{"compound": "MgAu3In2", "space_group": "P-3m1", "method": "MACE-MPA-0 (machine-learned potential)", "volume [Å³ per atom]": 20.1}
{"compound": "ordered AuAlS0.5Se1.5", "space_group": "C2", "method": "TASK", "hole mass (harmonic mean over directions) [m_e]": 1.189}
{"compound": "wolframite-type NiMoO4", "system": "ε_[100] = +2.4%, uniaxial", "method": "PET-OMat-S (machine-learned potential)", "remark": "not the ground state", "energy relative to the unstrained cell [meV/atom]": 2.851, "uniaxial stress, positive in tension [GPa]": 3.524}
{"compound": "MgScTi", "space_group": "P4/nmm", "method": "MACE-MPA-0 (machine-learned potential)", "bulk modulus [GPa]": 49}
{"compound": "Ge5SSe3Te", "space_group": "R3m", "system": "at 1.5 GPa", "method": "r2SCAN", "change in volume [%]": -4.503}
{"compound": "BaCaF4", "space_group": "Cmc21", "method": "PET-MAD-S 1.6 (machine-learned potential)", "formation energy [eV per atom]": -4.17}
{"compound": "Ag2CdSiSSe3", "space_group": "Cm", "method": "TASK", "remark": "doubtful", "hole mass (harmonic mean over directions) [m_e]": 0.807}
{"compound": "RbKNaAs", "space_group": "F-43m", "method": "HSE06", "mean electron effective mass [electron masses]": 0.12}
{"compound": "Li3SbSe2Te2", "space_group": "Cmm2", "method": "r2SCAN", "remark": "without LO-TO splitting", "highest zone-center phonon frequency [cm⁻¹]": 357}
{"compound": "PbSi3Ge8", "space_group": "P1", "method": "HSE06", "volume [Å³ per atom]": 23.3}
{"compound": "RbAuH2I4", "space_group": "I222", "method": "HSE06", "mean electron effective mass [electron masses]": 0.36}
{"compound": "BaAgGa", "space_group": "P4/nmm", "method": "HSE06", "elastic constant C33 [GPa]": 15.14, "elastic constant C44 [GPa]": 12.02, "Poisson's ratio (Hill average)": 0.290, "longitudinal speed of sound in a polycrystal [km/s]": 2.301, "transverse speed of sound in a polycrystal [km/s]": 1.252, "elastic Debye temperature [K]": 134.2}
{"compound": "Ag2CoSn", "space_group": "P63/mmc", "method": "MACE-MPA-0 (machine-learned potential)", "lowest optical phonon at the zone centre (negative if imaginary) [cm⁻¹]": 58.83}
{"compound": "TiSTe", "space_group": "P-3m1", "system": "-1.5% isotropic strain within the (0001) plane", "method": "LDA", "density of states within about 0.2 eV of the Fermi level [states/eV per atom]": 0.554, "energy relative to the unstrained cell [meV/atom]": 4.100, "mean in-plane stress, positive in tension [GPa]": -1.925}
{"compound": "VTe2", "space_group": "P-3m1", "method": "BEEF-vdW", "density of states within about 0.2 eV of the Fermi level [states/eV per atom]": 0.826, "mean Fermi velocity [10⁵ m/s]": 1.690, "spin polarisation near the Fermi level [%]": 74.71, "largest spin moment on one atom [μB]": 1.362}
{"compound": "Ti6InSn", "space_group": "Pm-3", "method": "N12", "lowest optical phonon at the zone centre (negative if imaginary) [cm⁻¹]": 87.79}
{"compound": "BaAu2SnSe4", "space_group": "I222", "method": "PBEsol", "hole mass (harmonic mean over directions) [m_e]": 0.396, "shear modulus (Hill average) [GPa]": 9.50, "Young's modulus (Hill average) [GPa]": 25.80, "Poisson's ratio (Hill average)": 0.358, "longitudinal speed of sound in a polycrystal [km/s]": 2.456}
{"compound": "SnHg3Se2Te2", "space_group": "Fmm2", "method": "rSCAN", "density of states within about 0.2 eV of the Fermi level [states/eV per atom]": 0.322}
{"compound": "YSi2NbO8", "space_group": "I-4m2", "method": "PET-OMat-S (machine-learned potential)", "bulk modulus [GPa]": 192}
{"compound": "VNi", "space_group": "Pm-3m", "method": "PBEsol", "formation energy [eV per atom]": 0.02}
{"compound": "Ta2ZnAl", "space_group": "I4/mmm", "method": "HSE06", "lowest optical phonon at the zone centre (negative if imaginary) [cm⁻¹]": 85.21}
{"compound": "CaTlAlS4", "space_group": "Cmcm", "method": "HSE06", "theoretical band gap [eV]": 1.66}
{"compound": "BaSrMgB2O6", "space_group": "Cm", "method": "PBEsol", "volume [Å³ per atom]": 11.8}
{"compound": "Mg3Y2Hf", "space_group": "P4/mmm", "method": "HSE06", "density of states within about 0.2 eV of the Fermi level [states/eV per atom]": 0.608, "shear modulus (Hill average) [GPa]": 35.48, "Young's modulus (Hill average) [GPa]": 87.08, "elastic constant C11 [GPa]": 79.35, "elastic constant C12 [GPa]": 37.85, "elastic constant C13 [GPa]": 43.46}
{"compound": "LiHg2BSe4", "space_group": "I-4", "method": "r2SCAN", "lowest optical phonon at the zone centre (negative if imaginary) [cm⁻¹]": 27.87}
{"compound": "zinc-blende ZnS", "space_group": "F-43m", "system": "+1% biaxial strain in the (111) plane", "experiment": "unstrained ZnS (zinc blende, F-43m): band gap 3.7 eV", "method": "MS-PBEl", "theoretical band gap [eV]": 2.38}
{"compound": "Sn2SSeTe2", "space_group": "P3m1", "method": "BEEF-vdW", "remark": "doubtful: it relaxed to a cell whose proportions differ from the given one's by over 8%", "density of states within about 0.2 eV of the Fermi level [states/eV per atom]": 0.331}
{"compound": "HfTa2N", "space_group": "P4/nmm", "method": "MACE-MPA-0 (machine-learned potential)", "shear modulus (Hill average) [GPa]": 76.44, "Young's modulus (Hill average) [GPa]": 205.9, "elastic constant C11 [GPa]": 302.3, "elastic constant C12 [GPa]": 179.7, "elastic constant C13 [GPa]": 178.4, "elastic constant C33 [GPa]": 343.3}
{"compound": "NaYOsH6", "space_group": "F-43m", "method": "PBEsol", "volume [Å³ per atom]": 9.4}
{"compound": "ordered Cs0.5K0.5HO", "space_group": "P1", "method": "LDA", "theoretical band gap [eV]": 3.27}
{"compound": "HfC2", "space_group": "P6/mmm", "method": "r2SCAN", "density of states within about 0.2 eV of the Fermi level [states/eV per atom]": 0.261, "mean Fermi velocity [10⁵ m/s]": 9.361}
{"compound": "ZrRhNiCu", "space_group": "Pmmm", "system": "ε_[001] = +3%, uniaxial", "method": "r2SCAN", "lowest optical phonon at the zone centre (negative if imaginary) [cm⁻¹]": 142.7}